Calculated properties

| Crystal | Space group | System | Method | Result | observed |
|---|---|---|---|---|---|
| Rb2SnI6 | P4/mnc | - | DFT (PBE) | crystallographic density Dx 4.22 g/cm^3; energy above the convex hull of competing phases 6 meV atom⁻¹; cohesive energy (E_coh) 2.28 eV/atom | - |
| tetragonal YNbCo4Sn2 | P4/mmm, #123 | - | DFT (r2SCAN) | crystallographic density Dx 8.74 g/cm^3; energy above the convex hull of competing phases 96 meV atom⁻¹; cohesive energy (E_coh) 4.73 eV/atom; electronic density of states at the Fermi level N(EF) 0.18 per eV per atom | - |
| Mn2SeS | Pmmn | - | r2SCAN+rVV10 | crystallographic density Dx 5.07 g/cm^3; energy above the convex hull of competing phases 6 meV atom⁻¹; cohesive energy (E_coh) 4.19 eV/atom | - |
| rhombohedral K2Ni3O4 | R-3m, #166 | - | r2SCAN+rVV10 | crystallographic density Dx 4.11 g/cm^3; energy above the convex hull of competing phases 38 meV atom⁻¹; cohesive energy (E_coh) 4.38 eV/atom | - |
| RaSrSnO4 | C2/m | - | DFT (r2SCAN) | crystallographic density Dx 7.27 g/cm^3; energy above the convex hull of competing phases 30 meV atom⁻¹; cohesive energy (E_coh) 5.09 eV/atom | - |
| hexagonal YZnSn | P63/mmc, #194 | - | DFT (r2SCAN) | crystallographic density Dx 6.53 g/cm^3; energy above the convex hull of competing phases -63 meV atom⁻¹; cohesive energy (E_coh) 3.64 eV/atom; electronic density of states at the Fermi level N(EF) 0.15 per eV per atom | - |
| MnAl | P4/mmm | no spin | DFT (r2SCAN) | crystallographic density Dx 5.62 g/cm^3; cohesive energy (E_coh) 3.24 eV/atom; electronic density of states at the Fermi level N(EF) 1.608 per eV per atom | MnAl (τ (L1_0), P4/mmm): density = 5.2 g/cm³ |
| cubic ZrAuIn | F-43m, #216 | - | DFT (r2SCAN) | crystallographic density Dx 9.89 g/cm^3; energy above the convex hull of competing phases -76 meV atom⁻¹; cohesive energy (E_coh) 4.45 eV/atom | - |